First-principles data

Within DFT-LDA, the (100) surface of CrP [I41md] (7.5 Å film) is found to have a magnetic moment of 0.44 μB/atom.
Within DFT (PBEsol), hexagonal Al1 C1 Cr1 Ta1 [P-6m2, #187] is found to have a magnetic moment of 0.06 μB/atom.
Within HSE03, a (11-20) film of Ba2AgSi (about 9 Å thick (on the ordered crystal's own axes), with Cu for the outermost Ag) is found to have a magnetic moment of 0.00 μB/atom.
A (001) film of Bi1 Ir1 O4 (thickness ≈ 7 Å, indices referred to the ordered cell, Sb substituted for the outermost Bi) was studied in DFT (PBEsol), where its magnetic moment equals 0.03 μB/atom.
Within HSE06 hybrid DFT, hexagonal La1 Ni3 Pt2 [P6/mmm, #191] (remark: doubtful: the run may have ended in a false, metastable or unconverged electronic or spin state) is found to have a magnetic moment of 0.40 μB/atom.
Within DFT (PBEsol), the monoclinic Ag2 Cu2 O6 Te1 (0 1 0) surface [C2/m, #12] (film 8.8 angstroms in thickness) (remark: not the ground state) is found to have a magnetic moment of 0.18 μB/atom.
cubic Co4 Hf3 In4 Ni4 Zr1 [P-43m, #215] was studied in BEEF-vdW, where its magnetic moment equals 0.23 μB/atom.
Within r2SCAN meta-GGA, the tetragonal Co1 Fe2 Ni4 (1 1 0) surface [I4/mmm, #139] (film 5.2 angstroms in thickness) is found to have a magnetic moment of 1.58 μB/atom.
orthorhombic Cr3 Fe5 V1 [Imm2, #44] was studied in optB86b-vdW (remark: doubtful), where its magnetic moment equals 1.01 μB/atom.
the perovskite gadolinium orthochromite (1 0 0) surface (film 11.0 angstroms in thickness) was studied in rMS-RPBEl (remark: not the ground state), where its magnetic moment equals 2.00 μB/atom.
Within DFT (PBEsol), the (1 0 0) surface of orthorhombic CeGaO3 (cerium gallate) [Pnma, #62] (film 5.5 angstroms in thickness) is found to have a magnetic moment of 0.18 μB/atom.
orthorhombic Ni1 Pt1 Si3 V1 [I212121, #24] was studied in DFT (PBEsol), where its magnetic moment equals 0.10 μB/atom.
Within HSE06 hybrid DFT, the (10-11) surface of Fe3AlGe [R-3m] (12.6 Å film) is found to have a magnetic moment of 1.49 μB/atom.
rhombohedral F6 Ni1 Pd1 [R-3, #148] was studied in BEEF-vdW, where its magnetic moment equals 0.25 μB/atom. Measurements on it find a saturation moment per atom of 0.177 μB (LiSbF6 type, 4.2 K, magnetization vs 1/H).
A sheet of PtSnV2Se8 [C2/m] (1 layer) was studied in rVV10, where its magnetic moment equals 0.18 μB/atom.
Within HSE06 hybrid DFT, the tetragonal Ni4 Rh1 (1 1 0) surface [I4/mmm, #139] (film 5.4 angstroms in thickness) (remark: doubtful: the run may have ended in a false, metastable or unconverged electronic or spin state) is found to have a magnetic moment of 1.01 μB/atom.
The (0 0 1) surface of cubic HoB12 (holmium dodecaboride) [Fm-3m, #225] (film 7.4 angstroms in thickness) was studied in r2SCAN meta-GGA, where its magnetic moment equals 0.28 μB/atom.
orthorhombic Co1 Mn4 Pt3 [Pmmm, #47] was studied in DFT (PBEsol), where its magnetic moment equals 2.20 μB/atom.
Within HSEsol, the trigonal Cd1 Cl6 In1 Ti1 (11-20) surface [P312, #149] (film 9.9 angstroms in thickness) is found to have a magnetic moment of 0.11 μB/atom.
Within DFT (PBEsol), the monoclinic Fe3 Mn2 Ni2 (1 0 0) surface [C2/m, #12] (film 14.8 angstroms in thickness) (remark: not the ground state; doubtful) is found to have a magnetic moment of 0.21 μB/atom.
Within r2SCAN meta-GGA, orthorhombic Al1 Co4 Cu1 Ni6 [Imm2, #44] is found to have a magnetic moment of 0.86 μB/atom.
Within DFT (PBEsol), the tetragonal Ge2 Mn2 Yb1 (1 0 0) surface [I4/mmm, #139] (film 5.8 angstroms in thickness) is found to have a magnetic moment of 1.00 μB/atom.
The (110) surface of NdCu2In [Fm-3m] (4.7 Å film) was studied in DFT (PBEsol), where its magnetic moment equals 0.96 μB/atom.
Within DFT (PBEsol), KReCl4F2 [I4/mmm] is found to have a magnetic moment of 0.25 μB/atom.
cubic Al4 Mn3 O12 Y1 [Im-3, #204] was studied in r2SCAN+rVV10 (remark: not the ground state), where its magnetic moment equals 0.60 μB/atom.
Within r2SCAN meta-GGA, the tetragonal As1 Gd1 O1 Zn1 (1 0 0) surface [P4/nmm, #129] (film 7.9 angstroms in thickness) is found to have a magnetic moment of 1.75 μB/atom.
Within BEEF-vdW, the orthorhombic Ni5 P1 Pt6 (0 0 1) surface [Immm, #71] (film 11.5 angstroms in thickness) is found to have a magnetic moment of 0.37 μB/atom.
Within r2SCAN+rVV10, NiWO4 [P2/c] (remark: not the ground state) is found to have a magnetic moment of 0.33 μB/atom.
Within r2SCAN meta-GGA, a (100) film of Cd1 Co1 O1 S1 (thickness ≈ 11 Å, indices referred to the ordered cell, Zn substituted for the outermost Cd) (remark: doubtful: the cells may differ in a second way, such as a distortion that only some of them made, so their differences needn't come from the stated change) is found to have a magnetic moment of 0.53 μB/atom.
The (110) surface of Fe5CoPt4 [Pmmm] (8.6 Å film) was studied in HSE06 hybrid DFT (remark: doubtful: the run may have ended in a false, metastable or unconverged electronic or spin state), where its magnetic moment equals 1.96 μB/atom.
monoclinic Ag2 Co2 Cu1 [C2/m, #12] was studied in HSE06 hybrid DFT, where its magnetic moment equals 0.80 μB/atom.
the rhombohedral Co4 Ga3 Zn1 (11-20) surface [R-3m, #166] (film 4.0 angstroms in thickness) was studied in HSE06 hybrid DFT (remark: doubtful: the cells may be in different spin or electronic states, so their differences needn't come from the stated change), where its magnetic moment equals 0.93 μB/atom.